| crystal | symmetry | theory | result |
|---|---|---|---|
| rutile HfO2 | P42/mnm | DFT-PBE | electron effective mass 0.75 m_e |
| CaSn2Sb2 | P-3m1 | TPSS | electronic density of states near the Fermi level (within about 0.2 eV) 0.542 states/eV per atom |